DFT results

1. amorphous InGaZnO4 with a low mass density of 5.24 g cm⁻³, Ga atom (bonded to 4 O; 2.06 Å from the defect) at an O vacancy holding one H (charge +1; as H on metal; the missing O was bonded to 2 Ga and 1 Zn; nearest metals Ga at 1.8 Å, Ga at 2.1 Å, Zn at 2.7 Å, In at 3.6 Å and In at 3.9 Å): r2SCAN (remark: not checked against measurements; a learned potential made the glass; without the cell's charged background, about 0.2 eV higher per unit of positive charge; with the core hole its sign may differ) initial-state Ga 1s core-level binding energy shift relative to the Ga average in the defect-free film 0.79 eV, defect-induced initial-state shift in the Ga 1s binding energy of the same atom 0.49 eV